compound  symmetry  method  result
Ba2Ga7Si  P-4m2  DFT (r2SCAN)  nearest-neighbour Ga–Ga distance 2.62 angstrom; first-neighbor distance r(Ga–Si) 2.64 angstrom; first-neighbor distance r(Ba–Ga) 3.48 angstrom
Cr<sub>2</sub>PO<sub>4</sub>I  P2<sub>1</sub>/c  r²SCAN+U  first-neighbor distance r(P–O) 1.49 angstrom; first-neighbor distance r(Cr–O) 1.96 angstrom; first-neighbor distance r(Cr–I) 2.85 angstrom
Ga<sub>7</sub>Mg  Fm-3m  DFT (r2SCAN)  nearest-neighbour Ga–Ga distance 2.94 angstrom; first-neighbor distance r(Mg–Ga) 2.94 angstrom
Gd<sub>3</sub>CI<sub>3</sub>  P2<sub>1</sub>/m  r²SCAN+rVV10  first-neighbor distance r(Gd–C) 2.40 angstrom; first-neighbor distance r(Gd–I) 3.09 angstrom
Pd<sub>2</sub>CuTe<sub>4</sub>  C2/m  DFT (r2SCAN)  first-neighbor distance r(Cu–Pd) 2.71 angstrom; first-neighbor distance r(Pd–Te) 2.72 angstrom; first-neighbor distance r(Cu–Te) 2.77 angstrom
C14H10BrNS  P-1, No. 2  r²SCAN+rVV10  first-neighbor distance r(C–H) 1.08 angstrom; first-neighbor distance r(C–N) 1.29 angstrom; nearest-neighbour C–C distance 1.39 angstrom; first-neighbor distance r(C–S) 1.73 angstrom; first-neighbor distance r(C–Br) 1.90 angstrom
Ga<sub>2</sub>Au<sub>3</sub>Cu<sub>2</sub>  C2/m  DFT (r2SCAN)  first-neighbor distance r(Cu–Ga) 2.58 angstrom; first-neighbor distance r(Au–Ga) 2.59 angstrom
ScSr<sub>2</sub>TeO<sub>6</sub>  R-3  DFT (r2SCAN)  first-neighbor distance r(Te–O) 2.04 angstrom; first-neighbor distance r(Sc–O) 2.09 angstrom; first-neighbor distance r(Sr–O) 2.54 angstrom
Ni<sub>2</sub>Ra<sub>2</sub>CsF<sub>9</sub>  R3m  r²SCAN+U  first-neighbor distance r(Ni–F) 1.96 angstrom; first-neighbor distance r(Ra–F) 2.79 angstrom; first-neighbor distance r(Cs–F) 2.98 angstrom
SnCeK<sub>2</sub>Se<sub>4</sub>  P2/m  r²SCAN+rVV10  first-neighbor distance r(Ce–Se) 2.84 angstrom; first-neighbor distance r(Sn–Se) 2.97 angstrom; first-neighbor distance r(K–Se) 3.25 angstrom
Zn<sub>2</sub>Ni<sub>9</sub>Ge  P4/mmm  DFT (r2SCAN)  first-neighbor distance r(Ni–Ge) 2.49 angstrom; nearest-neighbour Ni–Ni distance 2.49 angstrom; first-neighbor distance r(Ni–Zn) 2.49 angstrom
BiAgCaS<sub>3</sub>  P2<sub>1</sub>/m  DFT (r2SCAN)  first-neighbor distance r(Ag–S) 2.58 angstrom; first-neighbor distance r(Bi–S) 2.73 angstrom; first-neighbor distance r(Ca–S) 2.93 angstrom
CdAg<sub>2</sub>GeTe<sub>3</sub>Se  Cm  r²SCAN+rVV10  first-neighbor distance r(Ge–Se) 2.40 angstrom; first-neighbor distance r(Ge–Te) 2.60 angstrom; first-neighbor distance r(Ag–Se) 2.61 angstrom; first-neighbor distance r(Cd–Se) 2.72 angstrom
Au<sub>2</sub>PtPd<sub>6</sub>  C2/m  DFT (r2SCAN)  nearest-neighbour Pd–Pd distance 2.75 angstrom; first-neighbor distance r(Pd–Pt) 2.75 angstrom; first-neighbor distance r(Pd–Au) 2.80 angstrom
Au<sub>6</sub>MgCa<sub>3</sub>Ge<sub>4</sub>  Imm2  DFT (r2SCAN)  first-neighbor distance r(Au–Ge) 2.58 angstrom; nearest-neighbour Ge–Ge distance 2.59 angstrom; first-neighbor distance r(Mg–Au) 2.67 angstrom; nearest-neighbour Au–Au distance 2.82 angstrom; first-neighbor distance r(Ca–Au) 3.00 angstrom
ThAu2Si2  I4/mmm  DFT (r2SCAN)  nearest-neighbour Si–Si distance 2.31 angstrom; first-neighbor distance r(Au–Si) 2.57 angstrom; first-neighbor distance r(Th–Si) 3.29 angstrom